Simulation summary

Ag2 Co1 F7 Sc1 [Imma] / r2SCAN+U / largest spin moment within a sphere: 2.62 μB / mean spin splitting in the top 1 eV of filled states: 0.010 eV / mean spin splitting in the bottom 1 eV of empty states: 0.00 eV / best other order less best altermagnet: 0.0 meV per magnetic atom
La1 Ni1 Sn2 Zn1 [P4/nmm] / r2SCAN meta-GGA / bulk modulus: 83 GPa
Am1 K2 O8 Rb1 V2 [P-3m1] / r2SCAN meta-GGA / energy of formation: -2.67 eV per atom
SrB2S4 [Cc] / r2SCAN meta-GGA / elastic constant (C11): 50.6 GPa / elastic constant (C12): 27.7 GPa / elastic constant (C13): 27.8 GPa / elastic constant (C22): 54.9 GPa / elastic constant (C23): 26.1 GPa / elastic constant (C33): 96.3 GPa
alpha-bismuth octaborate / r2SCAN meta-GGA / energy above hull: 10 meV/atom / cohesive energy: 6.21 eV/atom / density: 4.10 g/cm³ / formation energy with spin-orbit coupling: -2.305 eV/atom
P4 Sc1 Y1 Zr2 [P2/m] / r2SCAN meta-GGA / absorption of a small sphere in water (400 to 700 nm): 14 μm²/μm³ / absorption of a small sphere in water (700 to 1350 nm): 13 μm²/μm³
Mn2 Ni1 Se4 [C2/m] / r2SCAN meta-GGA / electrons per atom (filled shells, Ni 3d): 8.6 / band centre from the Fermi level (filled shells, Ni 3d): -2.37 eV / electrons per atom (filled shells, Mn 3d): 5.3 / band centre from the Fermi level (filled shells, Mn 3d): -3.41 eV / electrons per atom (filled shells, Se 4p): 4.7 / band centre from the Fermi level (filled shells, Se 4p): -3.45 eV
F3 Fe1 Na2 O4 S1 [P21/m] / r2SCAN+U / elastic constant (C44): 31.1 GPa / elastic constant (C55): 16.6 GPa / elastic constant (C66): 20.1 GPa / elastic constant (C15): 2.6 GPa / elastic constant (C25): -2.8 GPa / elastic constant (C35): 11.6 GPa